At the r2SCAN level, S_Cu at the (211) twin boundary in θ-CuAl₂ (X_Cu substitutional at the GB, distance to GB plane 3.5 Å, one X atom per 0.74 nm²) (remark: not checked against measurements) shows a segregation energy relative to a substitutional site in bulk CuAl₂ (negative = favorable segregation) of 0.52 eV.